First-principles data

According to r²SCANh, Y2HgO4 (yttrium mercury oxide) (Fd-3m, #227) has a magnetic moment of 0.00 μB per atom.

At the r²SCAN+rVV10 level, a (131)-oriented surface of Sr2Y3Te6 (strontium yttrium telluride) (C2/m, #12) shows a surface energy of 0.49 J/m².

At the r²SCAN, of the electrons alone, at long wavelengths level, Y3AlO6 (yttrium aluminum oxide) (Cmc21, #36) shows a birefringence of 0.021 and a refractive index of 1.919.

According to PBEsol, Pd5BiSe2 (palladium bismuth selenide) (I4/mmm, #139) has a resistivity at 300 K of a square wire 8 nm wide of 46.6 μΩ cm.